VSb3Te8 (R-3m) was studied in r2SCAN+D3(BJ), where its mass per unit volume equals 6.362 g/cm³, its mean distance to the closest neighbouring atom equals 2.839 Å, its lattice parameter along the a axis equals 8.218 Å, its unit-cell parameter c equals 19.24 Å and its average of the 3 shortest interatomic distances from the Te site equals 2.919 Å. Within PET-OMAD-S (machine-learned potential), Mo1 O2 P1 Sr1 (P4/mmm) is found to have a G_Hill of 74.78 GPa, a Hill-averaged Young's modulus of 192.0 GPa, a stiffness matrix element C11 of 297.9 GPa, a stiffness matrix element C12 of 137.0 GPa, a stiffness matrix element C13 of 54.42 GPa and a stiffness matrix element C33 of 264.3 GPa. Within GFN1-xTB (tight binding), ordered Ga₀.₄Al₀.₆P (Cm) is found to have a mean atomic volume of 21.8 Å³ per atom. Fe1 Ni3 Pt1 (Imm2) was studied in PET-OMat-S (machine-learned potential), where its G_Hill equals 83.09 GPa, its Hill-averaged Young's modulus equals 218.8 GPa, its VRH Poisson's ratio equals 0.317, its polycrystalline P-wave velocity equals 5.133 km s⁻¹, its vt (polycrystal) equals 2.659 km s⁻¹ and its Debye characteristic temperature from elastic data equals 386.3 K.